LaSeO in #64 / DFT-PBEsol / formation energy: -2.7 eV per atom